Computed values

Crystal  Case  Theory  Remark  sum of Al atomic spin populations [electrons]  sum of C atomic spin populations [electrons]  sum of N atomic spin populations [electrons]  sum of O atomic spin populations [electrons]
corundum (Al2O3)  C_O-N_O complex, Q = +1, S = 1, ~C1  r²SCAN on HSE06 geometries  the ground state is unsure  0.30  1.03  0.37  0.29